Q: What does r2SCAN+D4 give for AuCuIn$_{4}$ (#123)?
A: The formation energy per atom is -0.18 eV/atom.

Task: estimate the HSE06 result for CaMnAsH (#129) (remark: doubtful: it includes the strain energy of another functional's geometry).
Answer: formation energy per atom -0.51 eV/atom

Task: estimate the LDA result for FeSnPb2O6 (R3) (remark: doubtful: it relaxed to a cell whose proportions differ from the given one's by over 8%).
Answer: formation energy per atom -1.54 eV/atom

Task: estimate the PBEsol result for CaLa2P (R-3m).
Answer: formation energy per atom -0.71 eV/atom